Computed values

| crystal | space group | case | theory | remark | valence band maximum below the vacuum level [eV] |
|---|---|---|---|---|---|
| HgZnTe₂ | Pna2₁ | (100) surface plane, film 3.8 angstroms in thickness | r2SCAN meta-GGA | - | 5.43 |
| HfPt₂S₆ | R3̄ | nanosheet, 1L | optB88-vdW | - | 6.37 |
| Hf₂Pt₂InSb | I4̄2d | (110) surface plane, film 4.5 angstroms in thickness | DFT (PBEsol) | - | 4.17 |
| Pb₄SnS₅ | I4/m | (100) surface plane, film 9.3 angstroms in thickness | r2SCAN meta-GGA | doubtful: the cells may differ in a second way, such as a distortion that only some of them made, so their differences needn't come from the stated change | 4.67 |
| RbSbO₂ | C2/c | (001) surface plane, film 7.0 angstroms in thickness | r²SCAN+D3(BJ)-ATM | - | 4.51 |
| NbVO5 | P21/m | (010) surface, 5.5 Å film | HISS | - | 8.97 |
| In3P2As | Pmn21 | (100) surface, 10.5 Å film | HSE06 hybrid DFT | - | 5.48 |
| lapieite (CuNiSbS₃) | - | (010) surface plane, film 11.1 angstroms in thickness | HSE06 hybrid DFT | - | 5.65 |
| GeO₂ | C2/m | (001) surface plane, film 6.0 angstroms in thickness | DFT (PBEsol) | - | 8.39 |
| Mn₂GeSe₄ | I4̄2m | (101) surface plane, film 15.2 angstroms in thickness | r2SCAN meta-GGA | not the ground state | 5.77 |
| Mg₂HgZn₂Te₅ | Imm2 | (100) surface plane, film 6.7 angstroms in thickness | r²SCAN+rVV10 | - | 5.52 |
| TeSe | P2₁2₁2₁ | (001) surface plane, film 16.8 angstroms in thickness | DFT (PBEsol) | - | 4.63 |